Computed values

compound, space group, case, functional, remark, result
single Mo interstitial in densified amorphous SiO2, -, "charge +1, Fermi level at mid-gap, mean over cells' lowest sites", r2SCAN+rVV10 on r2SCAN geometries, not checked against measurements; the glass is a bond-switching model, solution energy with respect to elemental bulk Mo 4.05 eV; solution energy relative to a free Mo atom -1.94 eV
"adsorbed CH3CH(CH3)NC(CH2)NC(CH2)CH3 → adsorbed CH3C(CH2)NC(CH2)NC(CH3)CH3 + adsorbed H on η2-CuAl(001) with Al/Cu termination, lattice axes labelled so that b < c < a", -, -, optB88-vdW//rev-vdW-DF2, the same calculation in rev-vdW-DF2 missed its lab check, activation energy from the adsorbed reactant 1.30 eV
wurtzite zinc(II) oxide, -, "F_O–V_Zn pair, net spin 1 μB at charge 0 and 0 μB at charge -1", hybrid DFT (HSE06), "from an extrapolated curve; such barriers missed their lab check, and real ones can be far lower", "classical activation energy for hole capture at charge -1, from the CC diagram 0.04 eV"
NH3-assisted hydrolysis of the Si-O bond in Si(OH)3-OB(OH)2 (a borosilicate glass cluster model) in aqueous solution, -, "3 further explicit waters, etchant at 1 mol/L, associative path", ωB97M-V/SMD//B3LYP-D4, this method missed its lab check, "ΔG‡(25 °C, largest rise from reactants or any earlier minimum) 53.5 kJ mol⁻¹; decadic logarithm of the Eyring–Polanyi rate per bond in s⁻¹ at 25 °C with etchant at 1 mol dm⁻³ 3.4; base-10 logarithm of the second-order rate constant per bond in L/(mol·s) from the Eyring equation at 25 °C and infinite dilution 3.4"
gaseous Mo2Cl10, -, "from the crystal with space group P21/c, 4 formula units per primitive cell", rev-vdW-DF2, -, total dipole moment μ_tot 0.00 D; lowest harmonic frequency ω_min 39 cm^-1; mean Mo-Cl bond length 2.356 Å
amorphous oxide of Ga and Zn in the atomic ratio 5:1, -, "O atom (bonded to 3 Ga; 3.18 Å from the defect) at interstitial H (charge -1; as a hydroxyl; nearest metals Ga at 2.4 Å, Ga at 2.5 Å, Ga at 2.9 Å, Ga at 3.0 Å and Ga at 3.2 Å)", HSE06 on r2SCAN geometries, such values missed their lab check; a learned potential made the glass; metals trap two of the electrons; includes a lasting rearrangement of the glass, ¹⁷O NMR quadrupolar coupling parameter C_Q 5.49 MHz
O-deficient site (V_O) with added F close to the a-La2O3/a-SiO2 interface, -, 1.8 Å into the amorphous La2O3 from interface 1, DFT (r2SCAN), one site in one model; a metastable level in HSE06; the glass itself may hold the carrier; includes a wider rearrangement of the stack; the same calculation in HSE06 missed its lab check, +2/+1 trap level above the valence band edge of amorphous La2O3 0.31 eV; +1/0 trap level above the valence band edge of amorphous La2O3 3.55 eV
clean InAs(110) surface, -, "reaction Si2H6(g) → SiH3* + SiH3* (dissociative adsorption; SiH3 goes to the In atom and SiH3 to the As atom) at two bonded surface atoms (bare In and bare As), 1.57 nm² cell", r2SCAN+rVV10, not checked against measurements, reactant adsorption energy (negative if bound) -0.58 eV; product energy referenced to the separated reactants -0.92 eV
α-cristobalite SiO2(101) with 4.9 single silanols per nm², -, "V atom (in Cl2HOV; bonded to O and 2 Cl, and to O of the surface) of the adsorbed product of the step O-VCl3* + H2O → O-VCl2(OH)* + HCl (earlier: VCl4 binds at O-H and loses Cl as HCl), coverage 0.61 per nm²", r2SCAN on r2SCAN+rVV10 geometries, the product may have lower forms, "ground-state q_Bader(V) 1.98 e; V local magnetic moment (spin part, ground state) 0.96 Bohr magnetons"
NH3-aided attack of water that breaks the Ge–Ge bond of the Ge cluster model Ge(GeH3)3-GeH3 in the aqueous phase, -, "3 further explicit waters, etchant at 1 mol/L, direct path with no adduct", ωB97M-V/SMD//B3LYP-D4, this method missed its lab check; ωB97M-V's barriers for Ge and SiGe are far above those from measured etch rates, gas-phase electronic energy term in the Gibbs free energy barrier ΔG‡ at 25 °C 148.8 kJ mol⁻¹; contribution of implicit solvation to the free energy of activation at 25 °C -40.9 kJ mol⁻¹; ΔZPE term of the free-energy barrier ΔG‡ at 25 °C -8.6 kJ mol⁻¹; thermal enthalpy correction to ΔG‡ (excluding ZPE) at 25 °C -0.7 kJ mol⁻¹; entropy term (-TΔS) of the free energy barrier at 25 °C 54.3 kJ mol⁻¹
alpha-aluminum oxide, -, "point defect Pt_i, charge -1, spin 1/2, about C1 symmetry, nucleus: Al with 4 O at 1.77 to 2.00 Å, 2.29 Å from the atom with the most spin", DD-PBE0 on HSE06 geometries, this charge is never the stable one, quadrupole coupling constant C_Q(²⁷Al) -11.8 MHz; Voronoi spin population of the atom 0.052 electrons
a Si dangling bond (backed by three O) near the interface of SiO2 on Si0.5Ge0.5(001) strained to Si, -, "3.6 Å into the amorphous SiO2 from interface 2, total charge 0, reaction: Si• + NH3 → Si-NH2 + H", RPBE, "one path at one site in one model; the bonds that change differ from those named; an end point may not be fully relaxed; more than one step, with one saddle converged; no saddle lies above both ends; not checked against measurements", transition-state energy relative to the isolated neutral dangling bond and gas-phase NH3 0.50 eV
hydroxylated monoclinic HfO2(-111) (2.3 terminal and 2.3 bridging OH per nm²) with 0.8 HCl per nm² added, -, "recoil ejection of HfCl from the surface, kick along the outward normal to the group HfCl as a whole, which has 6 Hf-O bonds to the surface and whose Hf lies 2.41 Å below the highest atom, 1.31 nm² cell at 0 K, one trajectory after a recoil of 14.87 eV", r2SCAN molecular dynamics, "may be off, as the trajectory didn't conserve energy well", change in potential energy ΔU at t = 14.8 fs 1.51 eV; change in potential energy ΔU at t = 29.8 fs 3.39 eV; change in potential energy ΔU at t = 47.8 fs 5.34 eV; change in potential energy ΔU at t = 68.8 fs 7.43 eV; change in potential energy ΔU at t = 94.3 fs 9.19 eV; change in potential energy ΔU at t = 130.3 fs 10.68 eV
hexagonal La2O3, P-3m1, "Fe on La's site, charge +3, spin 2, about C1 symmetry, nucleus: La with 7 O at 2.32 to 2.79 Å, 3.44 Å from the atom with the most spin", hybrid DFT (HSE06), "this charge is never the stable one; a lower, rearranged state exists", Voronoi spin population of the atom 0.005 electrons; s-orbital spin population in the atom's PAW sphere 0.001 electrons; net p-electron spin within the atom's projector augmented-wave sphere 0.002 electrons; d-projected spin magnetization within the atom's PAW sphere 0.001 electrons
"Ru/Si-terminated CsCl-type RuSi(110) precovered with 14.4 Si per nm², with CH3C(C)C(C)CH3 adsorbed", -, 0.97 nm² cell, optB88-vdW//rev-vdW-DF2, "the same calculation in rev-vdW-DF2 missed its lab check on clean surfaces; the surface itself rearranges; the layer rearranges into a higher form than its reference, and a lower one may exist", "E_f (vs. CH4(g), H2(g)) 5.59 eV; ΔΔE_ads vs. clean surface (positive = weaker binding) -0.61 eV"
clean RuO2(110), -, "ordered monolayer of the carboxylic acid C9H18O2 (R-COOH → RCOO* + H*, R = octyl, H* on a surface anion), 2.55 molecules per nm², 1 per cell", rev-vdW-DF2, "r2SCAN+rVV10's magnetism here may be an artefact; without spin, though the layer may be magnetic", "number of gauche defects in the chains 0 per cell; average number of bonds between adsorbate and surface, N_b 2 per molecule; mean bond length between adsorbate O and surface Ru 2.09 Å"